DFT results

LiCa2C3H in P4/mbm, (201) surface, ending in half a plane of H over C / r2SCAN / surface LUMO depth below the bulk conduction band minimum: 0.14 eV / tensile surface stress τ averaged over in-plane directions: 0.0 N/m
Ca4TiN4(101) in P-1, Ca-terminated, with CaN beneath / r2SCAN / surface LUMO depth below the bulk conduction band minimum: 1.14 eV / tensile surface stress τ averaged over in-plane directions: 0.8 N/m
IrP2(100) in P2_1/c, P-terminated, with Ir beneath / r2SCAN / surface LUMO depth below the bulk conduction band minimum: 0.41 eV / tensile surface stress τ averaged over in-plane directions: 0.8 N/m
Ca4NiO6(01-12) in R-3c, terminated by a half-occupied layer of Ca, with O beneath / r²SCAN+U / surface LUMO depth below the bulk conduction band minimum: 0.26 eV / tensile surface stress τ averaged over in-plane directions: 1.5 N/m
Gd2ZrO5 in Cmcm, (001) surface, ending in Gd over O / r2SCAN / surface LUMO depth below the bulk conduction band minimum: 1.13 eV / tensile surface stress τ averaged over in-plane directions: 1.0 N/m
EuDyCuS3 in Pnma, (001) surface, ending in half a plane of Eu over S / r2SCAN (remark: 4f levels left out) / surface LUMO depth below the bulk conduction band minimum: 0.11 eV / tensile surface stress τ averaged over in-plane directions: -0.7 N/m
CsLuCdTe3 in Cmcm, (021) surface, ending in half a plane of Lu over Te / r²SCAN+rVV10 / surface LUMO depth below the bulk conduction band minimum: 0.18 eV / tensile surface stress τ averaged over in-plane directions: 0.0 N/m
PbBeF4 in Pnma, (100) surface, ending in Pb over F / r²SCAN+rVV10 / surface LUMO depth below the bulk conduction band minimum: 0.97 eV / tensile surface stress τ averaged over in-plane directions: -0.1 N/m
Mg5CrS6(10-1) in C2/m, S-terminated, with Mg5CrS4 beneath / r2SCAN / surface LUMO depth below the bulk conduction band minimum: 0.32 eV / tensile surface stress τ averaged over in-plane directions: 2.2 N/m
inverse spinel MgGa2O4(110) in P4_122, terminated by a half-occupied layer of Ga, with MgGaO4 beneath / r2SCAN / surface LUMO depth below the bulk conduction band minimum: 0.14 eV / tensile surface stress τ averaged over in-plane directions: 2.7 N/m
luzonite-type InGa3P4 in P-43m, (100) surface, ending in half a plane of Ga over 2 P / r2SCAN / surface LUMO depth below the bulk conduction band minimum: 0.23 eV / tensile surface stress τ averaged over in-plane directions: -0.2 N/m
Na4Fe2O5(001) in P2_1/c, terminated by 2 Na, with 2 O beneath / r²SCAN+U / surface LUMO depth below the bulk conduction band minimum: 0.13 eV / tensile surface stress τ averaged over in-plane directions: 0.7 N/m